Computed values

CHGNet 0.3.0 (machine-learned potential) gives ordered GaP0.5As0.5 (P3m1) (under an applied pressure of 1.5 GPa) a lowest optical phonon at the zone centre (negative if imaginary) of 58.67 cm⁻¹. PET-OMAD-S+D3(BJ) (machine-learned potential) gives ordered WSe1.25Te0.75 (P3m1) a shear modulus (Hill average) of 45.84 GPa, a Young's modulus (Hill average) of 113.5 GPa, an elastic constant C11 of 207.9 GPa, an elastic constant C12 of 35.75 GPa, an elastic constant C13 of 24.45 GPa and an elastic constant C33 of 102.5 GPa. PBEsol gives ScBi2FeO6 (C2/m) a density of 8.055 g/cm³, a mean distance to the nearest neighbour of 2.003 Å, a lattice constant a of 5.957 Å, a lattice constant b of 5.502 Å, a lattice constant c of 7.735 Å and a β of the conventional cell of 91.14 °. rSCAN gives Ga6P3As2Sb (P3m1) a volume of 22.6 Å³/atom. PBE predicts that a nanosheet of SnS2 (+0.75% in-plane biaxial strain) has an electron affinity of 5.27 eV. revPBE+D3 gives Cd3Ga5 (Pmm2) (remark: doubtful: it includes the strain energy of another functional's geometry) a formation energy of -0.01 eV/atom. PET-MAD-S 1.6 (machine-learned potential) predicts that Sn2Si6C7Ge (P3m1) has a volume of 12.8 Å³/atom. PBE+D3(BJ) gives NbSe2Br2 (C2/m) (+3.6% biaxial strain parallel to (001)) (remark: doubtful) a hole mass (harmonic mean over directions) of 1.477 m_e. modified Tersoff (force field) gives Si (C2/m) (+0.8% biaxial strain parallel to (001)) an energy relative to the unstrained cell of 1.363 meV/atom and a mean in-plane stress, positive in tension of 1.303 GPa. GLLB-SC gives cubic SrSnO3 (Pm-3m) (cell parameters taken from BaSnO3) a mean electron effective mass of 0.24 m_e. MACE-MPA-0 (machine-learned potential) predicts that La8N4Te3Se3 (Pm) has a lowest optical phonon at the zone centre (negative if imaginary) of 22.84 cm⁻¹. PET-OMAD-S (machine-learned potential) predicts that RbCuTe (P4/nmm) ((001) in-plane biaxial strain of +1%, no out-of-plane cell relaxation) has an energy relative to the unstrained cell of 1.173 meV/atom and a mean in-plane stress, positive in tension of 0.619 GPa.